Calculated properties

Calculations on the Hf-Mg pair (Hf_In–Mg_In) in bixbyite indium oxide (space group No. 206) (charge +1, spin 1/2, on the In site with 6 O at a mean 2.18 Å and the In site with 6 O at a mean 2.19 Å, about C1 symmetry, nucleus: In with 6 O at 2.12 to 2.32 Å, 4.82 Å from the atom with the most spin) with DFT-HSE06 yield a CQ(¹¹⁵In) of -93.0 MHz, a η_EFG of 0.76, a site spin magnetisation (Voronoi-cell integration) of 0.000 electrons, a s-projected spin magnetization within the atom's PAW sphere of -0.002 electrons, a p contribution to the site's PAW-sphere spin magnetisation of -0.001 electrons and a Nd↑ − Nd↓ in the atom's PAW sphere of 0.002 electrons.